DFT results

Ba2ZrSnSe6 (P4/mmm); DFT (PBE); DOS within ~0.2 eV of EF 0.473 states/eV per atom